[r²SCAN] Mg2CdHgSe4 [P1], Ga substituting for Hg, 1 in 4: unit cell dimension a = 4.324 Å, lattice constant b = 7.334 Å, c-axis lattice parameter = 7.401 Å, avg. dopant–NN distance (4 neighbors) = 2.471 Å, volume change per atom = -0.339 %
[r²SCAN] SrYSe2F [P4/nmm], (101) surface, 7.8 Å film: electron affinity = 2.53 eV
[HSE06+D3(BJ)] TiSn3S6Se2 [P3m1], neutral Li interstitial, 36-atom cell, from the pure elements (remark: doubtful: it includes the strain energy of another functional's geometry): E_form = -2.06 eV
[MGGAC] Pb2CdS3 [Immm], (001) surface, 12.1 Å film: electron affinity = 3.17 eV
[MACE-MPA-0 (machine-learned potential)] Sn2AsTe [P-3m1], neutral Sn-on-As antisite (site 1 of 2), 36-atom cell, from the pure elements: E_form = 0.20 eV
[HSE] hexagonal AlB2 (aluminum diboride) [P6/mmm, #191]: near-Fermi-level density of states (DOS, window half-width ≈ 0.4 eV) = 0.108 states/eV per atom
[r2SCAN+D3(BJ)] MgZn2S2Se [Cm]: theoretical widest band gap in the vicinity of the Fermi level = 2.775 eV, theoretical gap between the highest occupied and lowest unoccupied levels = 2.775 eV
[GGA-PBEsol] β-molybdenum digermanide [I4/mmm, #139], substitutional Be impurity at the Ge site, 1 in every 18 substituted: near-Fermi-level density of states (DOS, window half-width ≈ 0.4 eV) = 0.305 states/eV per atom
[HSE12] stannite-type HgCu2GeS4, (100) slab, thickness t = 5.5 Å: ionisation energy = 6.55 eV
[HISS] orthorhombic ordered InP0.25As0.75 [Pmn21, #31], (110) slab, thickness t = 8.3 Å: theoretical E_g (direct) = 1.502 eV
[HSE06+D3] rhombohedral Sr2SeBr2 [R-3m, #166], sheet, 2 ML: theoretical E_g (direct) = 4.785 eV
[PET-OMat-S+D3(BJ) (machine-learned potential)] cubic AlAuTi [F-43m, #216]: Hill shear modulus = 57.21 GPa, isotropic Young's modulus in the Voigt–Reuss–Hill (VRH) scheme = 148.6 GPa, C11 = 180.6 GPa, C12 = 93.92 GPa, C44 = 68.90 GPa, polycrystalline Poisson's ratio ν (Hill average) = 0.298
[r²SCAN] cubic Al12Mn [Im-3, #204], substitutional Fe impurity at the Mn site, 1 in every 4 substituted: substitutional energy = 0.18 eV
[HSE] hexagonal Ni6CoGe [P-6m2, #187], mid pair: maximum atom-resolved spin moment = 2.212 Bohr magnetons
[GGA-PBEsol] Nb3W4 [R-3m], (10-11) surface, 7.7 Å film: near-Fermi-level density of states (DOS, window half-width ≈ 0.2 eV) = 0.877 states/eV per atom
[r2SCAN+rVV10] SrMg3Cu8 [P3m1]: near-Fermi-level density of states (DOS, window half-width ≈ 0.4 eV) = 0.335 states/eV per atom
[rev-vdW-DF2] 2H-tungsten ditelluride [P63/mmc, #194], neutral missing W atom, tellurium-rich, 24 atoms/cell: E_form = 2.22 eV
[r²SCAN] Ti5Ru4Al [P4/mmm], neutral Al vacancy, 40-atom cell, from the pure elements (remark: doubtful): E_form = 1.81 eV
[r²SCAN] AlHf2C MAX phase, (10-10) slab, thickness t = 5.6 Å: E_surf = 2.40 J m-2
[GGA-PBEsol] delafossite copper indium oxide, substitutional Ca impurity at the In site, 1 in every 7 substituted: net μ_spin per cell = 1 Bohr magnetons, maximum atom-resolved spin moment = 0.114 Bohr magnetons
[GGA-PBEsol] monoclinic TeSe3O8 [C2, #5]: static ε_r = 42.2
[r²SCAN] tetragonal SnAg2LaGe [I4mm, #107], substitutional Ga impurity at the Ge site, 1 in every 5 substituted: near-Fermi-level density of states (DOS, window half-width ≈ 0.4 eV) = 0.283 states/eV per atom
[DFT-LDA] tetragonal AlZnCa4 [P4/mmm, #123], (110) slab, thickness t = 13.0 Å (remark: doubtful): near-Fermi-level density of states (DOS, window half-width ≈ 0.2 eV) = 0.869 states/eV per atom
[DFT-LDA] trigonal SnSi5 [P3m1, #156], substitutional As impurity at the Si site (site 5 of 10), 1 in every 30 substituted: near-Fermi-level density of states (DOS, window half-width ≈ 0.4 eV) = 0.151 states/eV per atom
[r²SCAN] trigonal Cu2SrSe2 [P-3m1, #164]: enthalpy of formation = -0.98 eV per atom
[HSE] rhombohedral Bi2Sn4P [R-3m, #166], (10-11) slab, thickness t = 7.4 Å (remark: doubtful): near-Fermi-level density of states (DOS, window half-width ≈ 0.2 eV) = 0.377 states/eV per atom
[GGA-PBEsol] tetragonal SnCuBa [P4/nmm, #129], (100) slab, thickness t = 4.7 Å: theoretical E_gap = 0.00 eV
[GGA-PBEsol] Sc2Cr2CSi2 [C2/m]: near-Fermi-level density of states (DOS, window half-width ≈ 0.4 eV) = 0.442 states/eV per atom
[HSE] tetragonal ZnAuFe [P4/nmm, #129], (100) slab, thickness t = 11.8 Å: theoretical E_gap = 0.00 eV
[PET-OMat-S (machine-learned potential)] monoclinic In6NiRh5 [P2/m, #10]: enthalpy of formation = -0.34 eV per atom
[GGA-PBEsol] Nb3VB4 [Pc]: enthalpy of formation = -0.80 eV per atom
[GGA-PBEsol] MgLaSi2 [I41/amd], (110) surface, 6.0 Å film: near-Fermi-level density of states (DOS, window half-width ≈ 0.2 eV) = 0.519 states/eV per atom